Computed values

When an interstitial F atom neighboring a Zr-site vacancy in zirconium trialuminide (Al3Zr) (I4/mmm) (Al3Zr-type structure) is calculated with RPBE + defect scattering theory (remark: not checked against measurements), the isotropic average of the dilute-limit defect resistivity per at.% is 62.1 μΩ cm per at.%.

We ran PBEsol + defect scattering theory on an interstitial N atom neighboring a Ni-site vacancy in Al3Ni intermetallic (Pnma) (remark: not checked against measurements) and found that its isotropic average of the dilute-limit defect resistivity per at.% is 41.1 μΩ cm per at.%.